Calculations on the gas-phase dissociation GeH3(OiPr)⁻ → GeH2(OiPr) + H⁻ with ωB97M-V//ωB97X-D3(BJ) (remark: not checked against measurements; the ion is at best metastable) yield a dissociation energy D_0 of 2.06 eV.
With r2SCAN+rVV10, we obtain for benzaldehyde adsorbed on TiN(111), with a full layer of NH in the places of the next N (molecular adsorption, coverage 1.08 nm⁻²) (remark: not checked against measurements; an idealized termination) an Ead (negative values indicate attraction to the surface) of -0.73 eV.
Calculations on a C atom (in C6H15O3Si; bonded to 3 H and C; one of 3 alike) of reacted Si(OEt)4 (split into C6H15O3Si (on Al and Ru) and C2H5O (on Al and Ru)) on pristine RuAl (110) facet (areal coverage of 1.00 per square nanometer) with r2SCAN on r2SCAN+rVV10 geometries (remark: other products may be lower) yield a Bader charge on C in the ground state of 0.02 e, a net Bader charge of the core-ionized carbon atom, core-hole charge included of -1.10 e, a gain in QTAIM electron population of the adsorbate due to the core hole (exaggerates the charge transfer) of 0.50 and a CLS_max − CLS_min for C 1s over like atoms (initial state) of 0.36 eV.
Calculations on amorphous Al2O3 with 7.2 F per nm², with adsorbed HCOOH (molecular adsorption, coverage 0.90 nm⁻²) with rev-vdW-DF2//r2SCAN+rVV10 (remark: not checked against measurements; one small patch, and a learned potential made the glass; the surface is metastable, as it has a lower form) yield an Ead (negative values indicate attraction to the surface) of -1.59 eV.